Computed values

A pair made of a chlorine-for-oxygen substitution and an aluminum vacancy defect in alpha-Al2O3 (charge -1, spin 1/2, about C1 symmetry, nucleus: O with 4 Al at 1.85 to 2.08 Å, 2.31 Å from the atom with the most spin) was studied in HSE06 hybrid DFT, where its atomic p spin population ρp (PAW sphere) equals 0.098 electrons.
Molybdenum in an interstitial position in monoclinic HfO2 [P2_1/c, No. 14] (charge -3, spin 1/2, about C1 symmetry, nucleus: O with 3 Hf at 2.05 to 2.10 Å, 2.97 Å from the atom with the most spin) was studied in HSE06 hybrid DFT (remark: this charge is never the stable one), where its atomic p spin population ρp (PAW sphere) equals 0.032 electrons.
A pair made of a phosphorus-for-silicon substitution and a phosphorus-for-silicon substitution in beta-Si3N4 (charge -1, spin 1/2, about C1 symmetry, nucleus: N with 2 Si at 1.64 Å, 2.45 Å from the atom with the most spin) was studied in HSE06 hybrid DFT (remark: this charge is never the stable one), where its atomic p spin population ρp (PAW sphere) equals 0.058 electrons.
A pair made of a magnesium-for-silicon substitution and a nitrogen-for-oxygen substitution in α-quartz SiO2 (charge 0, spin 1/2, about C1 symmetry, nucleus: N with 1 O at 1.34 Å, 1 Si at 1.79 Å and 1 Mg at 2.10 Å, part of the defect and with the most spin) was studied in HSE06 hybrid DFT, where its atomic p spin population ρp (PAW sphere) equals 0.478 electrons.